Computed values

We ran G0W0@ωB97X-D3(BJ)//ωB97X-D3(BJ) on gaseous AsH2(NEt2) (name: (diethylamino)arsine) and found that its binding energy of occupied level 7 (counted from the highest, with levels of like energy grouped) is 13.2 eV, its binding energy of occupied level 8 (counted from the highest, with levels of like energy grouped) is 13.8 eV, its binding energy of occupied level 9 (counted from the highest, with levels of like energy grouped) is 14.5 eV, its binding energy of occupied level 10 (counted from the highest, with levels of like energy grouped) is 15.6 eV, its binding energy of occupied level 11 (counted from the highest, with levels of like energy grouped) is 16.2 eV and its binding energy of occupied level 12 (counted from the highest, with levels of like energy grouped) is 18.4 eV.
When gaseous Ti(OEt)4 (name: tetraethoxotitanium) is calculated with G0W0@ωB97X-D3(BJ)//ωB97X-D3(BJ) (remark: not checked against measurements), the binding energy of occupied level 7 (counted from the highest, with levels of like energy grouped) is 14.3 eV, the binding energy of occupied level 8 (counted from the highest, with levels of like energy grouped) is 15.5 eV, the binding energy of occupied level 9 (counted from the highest, with levels of like energy grouped) is 15.9 eV, the binding energy of occupied level 10 (counted from the highest, with levels of like energy grouped) is 16.0 eV, the binding energy of occupied level 11 (counted from the highest, with levels of like energy grouped) is 20.1 eV and the binding energy of occupied level 12 (counted from the highest, with levels of like energy grouped) is 23.7 eV.
When gaseous SiHClBr2 (name: dibromochlorosilane) is calculated with G0W0@ωB97X-D3(BJ)//ωB97X-D3(BJ), the binding energy of occupied level 7 (counted from the highest, with levels of like energy grouped) is 18.1 eV.
We ran G0W0@ωB97X-D3(BJ)//ωB97X-D3(BJ) on gaseous Cu(CO) (name: carbonylcopper) (remark: not checked against measurements) and found that its binding energy of occupied level 7 (counted from the highest, with levels of like energy grouped) is 16.6 eV, its binding energy of occupied level 8 (counted from the highest, with levels of like energy grouped) is 19.6 eV and its binding energy of occupied level 9 (counted from the highest, with levels of like energy grouped) is 35.7 eV.
When gaseous ReO3F (name: fluorotrioxorhenium) is calculated with G0W0@ωB97X-D3(BJ)//ωB97X-D3(BJ) (remark: not checked against measurements), the binding energy of occupied level 7 (counted from the highest, with levels of like energy grouped) is 17.5 eV, the binding energy of occupied level 8 (counted from the highest, with levels of like energy grouped) is 18.4 eV, the binding energy of occupied level 9 (counted from the highest, with levels of like energy grouped) is 30.2 eV and the binding energy of occupied level 10 (counted from the highest, with levels of like energy grouped) is 38.0 eV.
We ran G0W0@ωB97X-D3(BJ)//ωB97X-D3(BJ) on gaseous CHFCl (name: chlorofluoromethyl radical) (remark: not checked against measurements) and found that its binding energy of occupied level 7 (counted from the highest, with levels of like energy grouped) is 17.6 eV, its binding energy of occupied level 8 (counted from the highest, with levels of like energy grouped) is 17.7 eV, its binding energy of occupied level 9 (counted from the highest, with levels of like energy grouped) is 18.8 eV, its binding energy of occupied level 10 (counted from the highest, with levels of like energy grouped) is 21.9 eV, its binding energy of occupied level 11 (counted from the highest, with levels of like energy grouped) is 22.5 eV and its binding energy of occupied level 12 (counted from the highest, with levels of like energy grouped) is 27.3 eV.
We ran G0W0@ωB97X-D3(BJ)//ωB97X-D3(BJ) on gaseous SeH(NHMe) (name: hydrido(methylamido)selenium) and found that its binding energy of occupied level 7 (counted from the highest, with levels of like energy grouped) is 16.7 eV.
When gaseous Co(acac)(CO) (name: (acetylacetonato)(carbonyl)cobalt) is calculated with G0W0@ωB97X-D3(BJ)//ωB97X-D3(BJ) (remark: not checked against measurements), the binding energy of occupied level 7 (counted from the highest, with levels of like energy grouped) is 9.3 eV, the binding energy of occupied level 8 (counted from the highest, with levels of like energy grouped) is 9.3 eV, the binding energy of occupied level 9 (counted from the highest, with levels of like energy grouped) is 9.7 eV, the binding energy of occupied level 10 (counted from the highest, with levels of like energy grouped) is 10.0 eV, the binding energy of occupied level 11 (counted from the highest, with levels of like energy grouped) is 10.2 eV and the binding energy of occupied level 12 (counted from the highest, with levels of like energy grouped) is 10.7 eV.
When gaseous GeMe2F (name: fluorodimethylgermanium) is calculated with G0W0@ωB97X-D3(BJ)//ωB97X-D3(BJ) (remark: not checked against measurements), the binding energy of occupied level 7 (counted from the highest, with levels of like energy grouped) is 14.1 eV, the binding energy of occupied level 8 (counted from the highest, with levels of like energy grouped) is 14.5 eV, the binding energy of occupied level 9 (counted from the highest, with levels of like energy grouped) is 14.8 eV, the binding energy of occupied level 10 (counted from the highest, with levels of like energy grouped) is 15.0 eV, the binding energy of occupied level 11 (counted from the highest, with levels of like energy grouped) is 16.9 eV and the binding energy of occupied level 12 (counted from the highest, with levels of like energy grouped) is 17.4 eV.
We ran G0W0@ωB97X-D3(BJ)//ωB97X-D3(BJ) on gaseous Ru(allyl) (name: (allyl)ruthenium) (remark: not checked against measurements) and found that its binding energy of occupied level 7 (counted from the highest, with levels of like energy grouped) is 7.9 eV, its binding energy of occupied level 8 (counted from the highest, with levels of like energy grouped) is 9.2 eV, its binding energy of occupied level 9 (counted from the highest, with levels of like energy grouped) is 10.4 eV, its binding energy of occupied level 10 (counted from the highest, with levels of like energy grouped) is 12.7 eV, its binding energy of occupied level 11 (counted from the highest, with levels of like energy grouped) is 13.2 eV and its binding energy of occupied level 12 (counted from the highest, with levels of like energy grouped) is 14.1 eV.
When gaseous MoH5 (name: molybdenum pentahydride) is calculated with G0W0@ωB97X-D3(BJ)//ωB97X-D3(BJ) (remark: not checked against measurements), the binding energy of occupied level 7 (counted from the highest, with levels of like energy grouped) is 13.4 eV.
We ran G0W0@ωB97X-D3(BJ)//ωB97X-D3(BJ) on gaseous WF2(NH2) (name: amidodifluorotungsten) (remark: not checked against measurements; a ground state's spin is unsure) and found that its binding energy of occupied level 7 (counted from the highest, with levels of like energy grouped) is 15.8 eV, its binding energy of occupied level 8 (counted from the highest, with levels of like energy grouped) is 15.8 eV, its binding energy of occupied level 9 (counted from the highest, with levels of like energy grouped) is 16.4 eV, its binding energy of occupied level 10 (counted from the highest, with levels of like energy grouped) is 17.2 eV, its binding energy of occupied level 11 (counted from the highest, with levels of like energy grouped) is 17.5 eV and its binding energy of occupied level 12 (counted from the highest, with levels of like energy grouped) is 26.9 eV.
We ran G0W0@ωB97X-D3(BJ)//ωB97X-D3(BJ) on gaseous Ni(CO)3(PF3) (name: tricarbonyl(trifluorophosphine)nickel) (remark: not checked against measurements) and found that its binding energy of occupied level 7 (counted from the highest, with levels of like energy grouped) is 16.7 eV, its binding energy of occupied level 8 (counted from the highest, with levels of like energy grouped) is 17.4 eV, its binding energy of occupied level 9 (counted from the highest, with levels of like energy grouped) is 18.6 eV, its binding energy of occupied level 10 (counted from the highest, with levels of like energy grouped) is 19.3 eV, its binding energy of occupied level 11 (counted from the highest, with levels of like energy grouped) is 19.4 eV and its binding energy of occupied level 12 (counted from the highest, with levels of like energy grouped) is 19.6 eV.
We ran G0W0@ωB97X-D3(BJ)//ωB97X-D3(BJ) on gaseous Ni(NMe2)2 (name: bis(dimethylamido)nickel) (remark: not checked against measurements; a ground state's spin is unsure) and found that its binding energy of occupied level 7 (counted from the highest, with levels of like energy grouped) is 10.0 eV, its binding energy of occupied level 8 (counted from the highest, with levels of like energy grouped) is 10.0 eV, its binding energy of occupied level 9 (counted from the highest, with levels of like energy grouped) is 10.7 eV, its binding energy of occupied level 10 (counted from the highest, with levels of like energy grouped) is 10.8 eV, its binding energy of occupied level 11 (counted from the highest, with levels of like energy grouped) is 11.0 eV and its binding energy of occupied level 12 (counted from the highest, with levels of like energy grouped) is 11.9 eV.
We ran G0W0@ωB97X-D3(BJ)//ωB97X-D3(BJ) on gaseous SiF2Cl2 (name: dichlorodifluorosilane) and found that its binding energy of occupied level 7 (counted from the highest, with levels of like energy grouped) is 16.3 eV, its binding energy of occupied level 8 (counted from the highest, with levels of like energy grouped) is 16.8 eV, its binding energy of occupied level 9 (counted from the highest, with levels of like energy grouped) is 17.7 eV and its binding energy of occupied level 10 (counted from the highest, with levels of like energy grouped) is 18.5 eV.
When gaseous LuH2 (name: lutetium dihydride) is calculated with G0W0@ωB97X-D3(BJ)//ωB97X-D3(BJ) (remark: not checked against measurements), the binding energy of occupied level 7 (counted from the highest, with levels of like energy grouped) is 16.9 eV, the binding energy of occupied level 8 (counted from the highest, with levels of like energy grouped) is 36.6 eV and the binding energy of occupied level 9 (counted from the highest, with levels of like energy grouped) is 37.1 eV.